Calculated properties

| compound | space group | system | functional | remark | result | measured |
|---|---|---|---|---|---|---|
| BST50 | Amm2 | +2% biaxial strain parallel to (001) | PET-OMAD-S+D3(BJ) (machine-learned potential) | - | E_strain 10.69 meV atom⁻¹; avg. in-plane stress (+ = tension) 6.873 GPa | - |
| S2 Sc1 Ta1 | P-3m1 | - | DFT-r2SCAN | - | calculated energy gap 0.0 eV | - |
| Pt1 Si2 Zr1 | Pmn21 | -1.5% biaxial strain parallel to (001) | DFT-PBEsol | - | mean density of states in a window of roughly ±0.2 eV centred on E_F 0.284 states/eV per atom; E_strain 6.533 meV atom⁻¹; avg. in-plane stress (+ = tension) -4.482 GPa | - |
| As1 Ca1 Mn2 P1 | P3m1 | at 8 GPa | DFT-PBE | - | largest atomic spin magnetic moment 2.983 Bohr magnetons | - |
| Cd1 S3 Se1 Zn3 | P3m1 | - | PET-OMat-S (machine-learned potential) | - | formation energy -0.7 eV per atom | - |
| S1 Sb2 Se1 Te1 | R3m | +0.75% biaxial strain parallel to (0001) | PBE+D3 | - | electron effective mass m* 0.21 m_e | - |
| Hg2 I1 N1 | R3m | at 2 GPa | DFT-PBE | - | lattice constant a 3.970 Å; c-axis lattice parameter 22.71 Å; mass density 8.712 g/cm³; mean distance to the closest neighbouring atom 2.391 Å; average distance from the I site to its 4 nearest neighbors 3.056 Å | - |
| Ni1 Si8 Ti7 | Pm | -2.25% biaxial strain parallel to (001) | DFT-PBEsol | - | mean density of states in a window of roughly ±0.4 eV centred on E_F 0.526 states/eV per atom; E_strain 13.94 meV atom⁻¹; avg. in-plane stress (+ = tension) -6.827 GPa | - |
| gamma-Nb4N3 | I4/mmm | -3.6% biaxial strain parallel to (001) | PET-OMat-S (machine-learned potential) | - | E_strain 70.85 meV atom⁻¹; avg. in-plane stress (+ = tension) -27.84 GPa | - |
| Cu1 Mg3 O4 | Pm-3m | - | SCAN | - | mean density of states in a window of roughly ±0.2 eV centred on E_F 0.168 states/eV per atom | - |
| Co3 Ni2 Si10 | Immm | -3% biaxial strain parallel to (001) | SevenNet-l3i5 (machine-learned potential) | - | E_strain 17.03 meV atom⁻¹; avg. in-plane stress (+ = tension) -7.448 GPa | - |
| beta-TaNO | P21/c | under uniaxial strain of +3% in the [100] direction, other dimensions fixed | DFT-PBE | - | electron effective mass m* 1.08 m_e | - |
| TaMo3S6Se2 | Pm | +1% biaxial strain in the (001) plane | PBE+D3(BJ) | - | E_strain 2.608 meV atom⁻¹; avg. in-plane stress (+ = tension) 2.449 GPa | - |
| Ge1 N4 Sn2 | P21/m | +5.4% shear, axes [100] and [010] | AM05 | - | calculated E_g (direct) 0.673 eV | - |
| tetragonal zirconium oxysulfide | P4/nmm | +1% biaxial strain parallel to (001) | DFT-HSE06 | - | calculated E_g (direct) 1.707 eV | - |
| pyrochlore lutetium titanate | - | - | DFT-PBE | doubtful: it includes the strain energy of another functional's geometry | formation energy -3.2 eV per atom | - |
| Ga2 S2 Se1 | Imm2 | +1.2% biaxial strain parallel to (100) | HSE06@PBE | - | calculated energy gap 1.3 eV | - |
| orthorhombic strontium stannate | Pnma | under uniaxial strain of +2% in the [010] direction, other dimensions fixed | DFT-PBE | - | harmonic mean of the directional hole effective masses 2.108 m_e; E_strain 3.573 meV atom⁻¹; σ (uniaxial, tension positive) 4.334 GPa | - |
| S1 Se7 Ta3 W1 | P3m1 | - | LDA+SOC | - | mean density of states in a window of roughly ±0.4 eV centred on E_F 0.520 states/eV per atom | - |
| Hf1 Hg2 | Fd-3m | - | vdW-DF-cx | - | frequency of the lowest Γ-point optical mode (negative values denote imaginary frequencies) -59.52 cm-1 | - |
| copper thiochromite | P2/m | - | DFT (LDA) | - | net magnetization 0.7 μ_B/atom | CuCr2S4 (normal spinel, Fd-3m): saturation moment per atom = 0.654 μB |
| Co1 Cu4 In1 | Cmc21 | - | DFT-PBE | - | mean atomic volume 14 Å^3/atom | - |
| B4 Co3 La1 O12 | R32 | - | SevenNet-0 (machine-learned potential) | - | C44 20.08 GPa; ν_H 0.436 | - |
| 2H-WSe2 | P63/mmc | -4.5% biaxial strain in the (0001) plane | PBE+D3(BJ) | - | E_strain 65.39 meV atom⁻¹; avg. in-plane stress (+ = tension) -12.64 GPa | - |